Simulation summary

formula, system, theory, remark, core-level Hf 4f7/2 binding-energy shift (relative to the substrate's own line) [eV]
"hydroxylated monoclinic HfO2(-111) surface (2.3 terminal OH/nm², 2.3 bridging OH/nm²)", "surface Hf atom (bonded to 6 O, and to O of the adsorbate; 1.6 Å below the adsorbate-free surface's top heavy atom) beside the adsorbed product of the step O-H* + Ir(acac)3 → O-Ir(acac)2* + Hacac, adsorption density 0.76 nm⁻²", PBEsol ΔSCF on r2SCAN+rVV10 geometries, "its lab check passed, but had no case like this; the product may have lower forms; less sure for a transition metal in a compound", 0.10